When a copper substitutional on silicon in orthorhombic dicobalt silicide (sublattice concentration 1/8) is calculated with HSE (remark: doubtful: the cells may be in different spin or electronic states, so their differences needn't come from the stated change), the N(E) within ~0.4 eV of EF is 0.197 states/eV per atom, the electron spin polarization in an energy window around EF is 17.58 %, the total spin magnetic moment of the cell is 20.99 μB and the largest on-site spin moment is 1.719 μB.
We ran r2SCAN+SOC on orthorhombic ordered NbAs₀.₃₇₅P₀.₆₂₅ (space group Pmm2, no. 25) and found that its N(E) within ~0.4 eV of EF is 0.251 states/eV per atom.
We ran GGA-PBEsol on a neutral lanthanum-on-zinc antisite (4-fold site) in tetragonal Zn₃LaSi (space group I4mm, no. 107) (cell size N_atoms = 25) and found that its N(E) within ~0.4 eV of EF is 0.345 states/eV per atom.
When a neutral H interstitial in Ga6NAs4Sb (space group Cm) (36-atom cell) is calculated with DFT-LDA, the N(E) within ~0.4 eV of EF is 0.095 states/eV per atom.
When a zirconium substitutional on hafnium in monoclinic MoTiHfSi₆ (space group P2, no. 3) (sublattice concentration 1/4) is calculated with HSE, the N(E) within ~0.4 eV of EF is 0.221 states/eV per atom.
We ran r²SCAN on an oxygen substitutional on nitrogen (next to 6 V) in rhombohedral V₂Ti₂CN₃ (space group R3̄m, no. 166) (sublattice concentration 1/12) and found that its N(E) within ~0.4 eV of EF is 0.431 states/eV per atom.
When a cadmium substitutional on gold in orthorhombic AuSr₂Ge₃ (space group Fmmm, no. 69) (sublattice concentration 1/4) is calculated with r2SCAN+SOC, the N(E) within ~0.4 eV of EF is 0.245 states/eV per atom.
We ran DFT-LDA on a neutral tin-on-germanium antisite (site 2 of 6) in monoclinic ordered Sn₀.₄Ge₀.₆ (space group Cm, no. 8) (cell size N_atoms = 30) and found that its N(E) within ~0.4 eV of EF is 0.068 states/eV per atom.
We ran OFR2 on trigonal V₁₅ZrC₈S₈ (space group P3m1, no. 156) and found that its N(E) within ~0.4 eV of EF is 0.705 states/eV per atom.
When monoclinic Bi₂RuO₆ (space group C2/m, no. 12) is calculated with r²SCAN, the N(E) within ~0.4 eV of EF is 0.282 states/eV per atom.
We ran DFT-LDA on trigonal Zr₃S₂Te₄ (space group P3m1, no. 156) and found that its N(E) within ~0.4 eV of EF is 0.356 states/eV per atom.
When a neutral gallium-on-yttrium antisite in cubic GaY₃O (space group Pm3̄m, no. 221) (cell size N_atoms = 40) is calculated with GGA-PBEsol, the N(E) within ~0.4 eV of EF is 0.545 states/eV per atom.
When tetragonal Sn₃Pd₄SrBa₂ (space group P4̄m2, no. 115) is calculated with HSE, the N(E) within ~0.4 eV of EF is 0.497 states/eV per atom.
We ran HISS+SOC on a lithium substitutional on platinum in trigonal Al₃Pt₂ (space group P3̄m1, no. 164) (sublattice concentration 1/12) and found that its N(E) within ~0.4 eV of EF is 0.162 states/eV per atom.
When orthorhombic iron tetraboride is calculated with DFT-LDA, the N(E) within ~0.4 eV of EF is 0.364 states/eV per atom.
We ran r²SCAN on a neutral copper vacancy defect (site 3 of 5) in tetragonal ordered Cu₇In₀.₅Ga₀.₅ (space group P4/mmm, no. 123) (cell size N_atoms = 32) and found that its N(E) within ~0.4 eV of EF is 0.290 states/eV per atom.